First-principles data

Task: estimate the DFT-r2SCAN result for the (210) facet of GaCa3O [No. 221].
Answer: surface energy γ 0.9 J/m2

Q: What does DFT-r2SCAN give for the (001) facet of NbTa3Si2 [No. 42]?
A: The surface energy γ is 3.0 J/m2.

Task: estimate the r2SCAN+rVV10 result for the (20-21) facet of PtBa [No. 194].
Answer: surface energy γ 0.9 J/m2

Task: estimate the r2SCAN+rVV10 result for the (100) facet of Zn5O10P2 [No. 122].
Answer: surface energy γ 1.4 J/m2

Q: What does DFT-r2SCAN give for the (321) facet of InZr3 [No. 223]?
A: The surface energy γ is 1.8 J/m2.

Q: What does DFT-r2SCAN give for the (100) surface of ZnIn2Se2S2 [F-43m]?
A: The surface energy γ is 0.4 J/m2.

Q: What does DFT-r2SCAN give for the (210) surface of BeGaB3O7 [C2221]?
A: The surface energy γ is 1.4 J/m2.

Task: estimate the r2SCAN+rVV10 result for the (112) facet of AlPt2Li [No. 139].
Answer: surface energy γ 1.8 J/m2

Task: estimate the r2SCAN+rVV10 result for the (110) facet of CuAu-ordered GaInSb2.
Answer: surface energy γ 0.7 J/m2

Q: What does r2SCAN+D4 give for the (100) facet of CuLaI4 [No. 125]?
A: The surface energy γ is 0.2 J/m2.

Task: estimate the r2SCAN+rVV10 result for the (100) surface of CdZn3S4 [Pmn21].
Answer: surface energy γ 0.6 J/m2

Task: estimate the r2SCAN+rVV10 result for the (11-20) facet of B2AsP [No. 156].
Answer: surface energy γ 1.6 J/m2